{"formula": "rutile GeO2", "sg": "P42/mnm", "case": "Hg on Ge's site, charge +1, spin 1/2, about D2h symmetry, nucleus: Hg with 6 O at 2.00 to 2.08 Å, part of the defect and with the most spin", "xc": "DD-PBE0 on HSE06 geometries", "remark": "the isotropic part lacks core polarization", "isotropic ¹⁹⁹Hg hyperfine coupling a [MHz]": -1047, "axial ¹⁹⁹Hg hyperfine coupling b (A∥ = a + 2b) [MHz]": 141}